{"compound": "AgCu(001)", "space_group": "Cmmm, orthorhombic", "system": "4.1 Å film", "method": "r2SCAN meta-GGA", "remark": "doubtful: the k-mesh, or the interpolation on it, may be too coarse", "DOS near EF (about ±0.2 eV) [states/eV per atom]": 0.336}
{"compound": "CaAuAs", "space_group": "P-6m2", "method": "BEEF-vdW", "DOS near EF (about ±0.2 eV) [states/eV per atom]": 0.261, "average Fermi velocity [10⁵ m/s]": 4.269}